Computed values

Task: estimate the rVV10 result for a neutral S-on-Te antisite defect in HfZrS3Te [P2/m, no. 10] (24-atom cell, chemical potentials of the pure elements).
Answer: E_f -1.5 eV

Task: estimate the PBEsol result for a neutral O vacancy in BaPdSbO6 [P312] (27-atom cell, from the pure elements).
Answer: E_f 0.8 eV

Task: estimate the HSE06 result for a neutral Ge vacancy (next to 3 Hf and 6 Pt) in HfPtGe [P31m, no. 157] (27-atom cell, chemical potentials of the pure elements) (remark: doubtful: it includes the strain energy of another functional's geometry).
Answer: E_f 0.9 eV

Q: What does BEEF-vdW give for a neutral Zn vacancy (site 1 of 4) in CdZnSeTe [P1] (32-atom cell, from the pure elements) (remark: doubtful: it includes the strain energy of another functional's geometry)?
A: The E_f is 1.9 eV.

Task: estimate the PBEsol result for a neutral Hf vacancy (14-fold site) in ordered Hf1.5Zr0.5Mn [P4/mmm, no. 123] (24-atom cell, chemical potentials of the pure elements).
Answer: E_f 4.6 eV

Q: What does r²SCAN+D3(BJ) give for a neutral Zr-on-Y antisite defect in Y2ScZr3N6 [C2/m, no. 12] (36-atom cell, chemical potentials of the pure elements)?
A: The E_f is 0.1 eV.

Task: estimate the PBEsol result for a neutral Ni vacancy in Pd3Ni [P4/mmm, no. 123] (32-atom supercell, Pd-rich conditions).
Answer: E_f 1.2 eV

Q: What does PBEsol give for a neutral Ru vacancy (4-fold site) in V2Ru3In [P4/mmm, no. 123] (24-atom cell, chemical potentials of the pure elements)?
A: The E_f is 1.2 eV.

Task: estimate the HSE06 result for a neutral Pt-on-Rh antisite defect in Rh2Pt [P-3m1, no. 164] (27-atom supercell, Pt-rich conditions) (remark: doubtful: it includes the strain energy of another functional's geometry).
Answer: E_f 0.0 eV

Task: estimate the PBEsol result for a neutral N vacancy (site 1 of 5) in In3Al3N5P [Cm, no. 8] (36-atom cell, chemical potentials of the pure elements).
Answer: E_f 2.5 eV

Q: What does HSE06 give for a neutral Zn-on-Ni antisite defect (site 2 of 2) in Ni6ZnSn [P-6m2, no. 187] (24-atom cell, chemical potentials of the pure elements) (remark: doubtful: it includes the strain energy of another functional's geometry)?
A: The E_f is 0.0 eV.

Task: estimate the MACE-MPA-0 (machine-learned potential) result for a neutral Ni vacancy (site 2 of 5) in NbNi14Zn [P4/mmm] (32-atom cell, from the pure elements).
Answer: E_f 1.2 eV

Q: What does PBEsol+D3 give for a neutral Se vacancy (site 1 of 3) in HgZn5S3Se3 [Pmm2, no. 25] (24-atom cell, chemical potentials of the pure elements) (remark: doubtful: it includes the strain energy of another functional's geometry)?
A: The E_f is 2.5 eV.

Q: What does r²SCAN give for a neutral Pd vacancy (10-fold site) in Pd7InBi2Te2 [I4/mmm, no. 139] (24-atom cell, chemical potentials of the pure elements)?
A: The E_f is 1.1 eV.

Task: estimate the r²SCAN result for a neutral Pd-on-Pt antisite defect (next to 4 Pd, 6 Pt and 2 V) in VPt4Pd2 [C2/m, no. 12] (28-atom cell, chemical potentials of the pure elements).
Answer: E_f 0.1 eV

Task: estimate the PBEsol result for a neutral Ga vacancy (5-fold site) in SrZnGa2Sn [Imm2, no. 44] (25-atom cell, chemical potentials of the pure elements).
Answer: E_f 1.0 eV

Task: estimate the LDA result for a neutral S vacancy (next to 4 Cd) in MgCd5S2Se4 [R3, no. 146] (24-atom cell, chemical potentials of the pure elements) (remark: doubtful: it includes the strain energy of another functional's geometry).
Answer: E_f 3.3 eV

Q: What does HSE06 give for a neutral Pb-on-Sr antisite in SrPb2O2Cl2 [C2/m] (28-atom cell, from the pure elements) (remark: doubtful: it includes the strain energy of another functional's geometry)?
A: The E_f is 4.2 eV.

Task: estimate the OFR2 result for a neutral Ir vacancy (site 3 of 3) in Ca2Ir5B4 [Fmmm, no. 69] (44-atom cell, chemical potentials of the pure elements) (remark: doubtful: it includes the strain energy of another functional's geometry).
Answer: E_f 3.0 eV

Task: estimate the SCAN+rVV10 result for a neutral Pt-on-Y antisite defect in YPtAuIn [F-43m, no. 216] (32-atom cell, chemical potentials of the pure elements) (remark: doubtful: it includes the strain energy of another functional's geometry).
Answer: E_f 3.3 eV

Q: What does rVV10 give for a neutral Se vacancy (site 4 of 5) in Hf2SnSe5Te [Cm, no. 8] (27-atom cell, chemical potentials of the pure elements)?
A: The E_f is 1.0 eV.

Task: estimate the AM05 result for a neutral B interstitial in Ru2CuAl3 [P4/nmm, no. 129] (24-atom cell, chemical potentials of the pure elements) (remark: doubtful: it includes the strain energy of another functional's geometry).
Answer: E_f 3.0 eV

Task: estimate the r²SCAN result for a neutral Ca interstitial in CaIn2Bi [P4/mmm] (32-atom cell, from the pure elements) (remark: doubtful).
Answer: E_f 0.2 eV

Task: estimate the LDA result for a neutral Co-on-Sn antisite defect (6-fold site) in CoAg2CuSn4 [P2/m, no. 10] (32-atom cell, chemical potentials of the pure elements) (remark: doubtful: it includes the strain energy of another functional's geometry).
Answer: E_f 2.7 eV

Task: estimate the WC result for a neutral Se vacancy (site 1 of 6) in BaB2SiSe6 [P1, no. 1] (30-atom cell, chemical potentials of the pure elements) (remark: doubtful: it includes the strain energy of another functional's geometry).
Answer: E_f 2.1 eV

Task: estimate the LDA result for a neutral Se vacancy (site 1 of 3) in Mo4S2Se3Te3 [P1, no. 1] (24-atom cell, chemical potentials of the pure elements) (remark: doubtful: it includes the strain energy of another functional's geometry).
Answer: E_f 3.2 eV

Task: estimate the r²SCAN result for a neutral Ta vacancy (site 1 of 2) in ZrTa4C5 [I4/mmm] (50-atom cell, from the pure elements).
Answer: E_f 4.2 eV

Task: estimate the PBEsol result for a neutral N vacancy (site 2 of 3) in ordered Hf0.25Ti1.75N [Imm2, no. 44] (36-atom cell, chemical potentials of the pure elements).
Answer: E_f 4.7 eV

Task: estimate the PBEsol result for a neutral Hf vacancy (next to 3 Se and 3 Te) in a sheet of HfSeTe (27-atom cell, chemical potentials of the pure elements).
Answer: E_f 4.9 eV

Task: estimate the r²SCAN result for a neutral N interstitial in Rh2Pt9Au [P4/mmm, no. 123] (24-atom cell, chemical potentials of the pure elements).
Answer: E_f 2.0 eV

Q: What does PBEsol give for a neutral Hf vacancy in HfZr2TaN4 [P3m1, no. 156] (32-atom cell, chemical potentials of the pure elements)?
A: The E_f is 2.9 eV.

Task: estimate the PET-OMat-S (machine-learned potential) result for a neutral Y vacancy in YFePd6 [P4/mmm, no. 123] (32-atom cell, chemical potentials of the pure elements).
Answer: E_f 4.7 eV